Computed values

| crystal | symmetry | system | theory | result |
|---|---|---|---|---|
| nickel monosilicide | Pnma | defect complex of Ge_Si with off-centre O_Ni, MnP-type, 96-site supercell, pair separation 2.95 Å, lattice-site separation 2.26 Å, no common host neighbors, O coordinated by 3 Si | r2SCAN meta-GGA | excess relaxation volume of the pair over the two separated defects combined -0.4 Å3; greatest distance moved by a host atom 0.31 angstrom; partial charge on germanium from Bader analysis 0.22 e; minimum Ge-Ni distance 2.40 angstrom; offset Δr(Ge) from the lattice site 0.17 angstrom; partial charge on oxygen from Bader analysis -1.73 e |
| molybdenum | Im-3m | interstitial B paired with interstitial C, supercell of 108 sites, pair distance 3.67 Å, 1 shared host neighbour, B with 6 and C with 6 neighbouring Mo | r2SCAN meta-GGA | excess relaxation volume of the pair over the two separated defects combined -0.2 Å3; greatest distance moved by a host atom 0.44 angstrom; partial charge on boron from Bader analysis -1.00 e; minimum B-Mo distance 1.98 angstrom; partial charge on carbon from Bader analysis -1.50 e; minimum C-Mo distance 1.97 angstrom |
| ruthenium metal | P6_3/mmc | pair of substitutional copper (replacing ruthenium) and interstitial carbon atoms, 1.96 Å pair in a 96-site cell, 4 host atoms common to both first shells, C–Ru coordination number 5 | r2SCAN meta-GGA | excess relaxation volume of the pair over the two separated defects combined -0.6 Å3; greatest distance moved by a host atom 0.10 angstrom; partial charge on copper from Bader analysis 0.20 e; minimum Cu-Ru distance 2.56 angstrom; offset Δr(Cu) from the lattice site 0.14 angstrom; partial charge on carbon from Bader analysis -0.84 e |